Calculated properties

[rev-vdW-DF2] SiH2I2(ads) on (Ni,Si)-terminated NiSi(111) with I preadsorbed at 5.2 nm⁻², in-plane cell area 1.16 nm² (remark: it may split as it lands): d_I–Si of the adsorbed species = 2.46 Å, d_Si–H of the adsorbed species = 1.49 Å